| formula | symmetry | case | functional | remark | result | experiment |
|---|---|---|---|---|---|---|
| Cl6CsPtRb | F-43m, cubic | - | MACE-MPA-0 (machine-learned potential) | - | elastic Debye temperature 133.7 K | - |
| gray tin (elemental tin) | - | (110) facet, 18.8 Å film with H-terminated surfaces | WC | doubtful | density of states within about 0.2 eV of the Fermi level 0.014 states/eV per atom | - |
| Ga2TeSe | P63mc | - | PET-OMat-S+D3(BJ) (machine-learned potential) | - | elastic constant C44 8.24 GPa | - |
| zinc-blende ZnS | F-43m, cubic | (110) facet, film 3.8 angstroms in thickness | HSE06@PBE | - | theoretical band gap 3.94 eV | bulk ZnS (sphalerite, F-43m): band gap 3.7 eV (0 K) |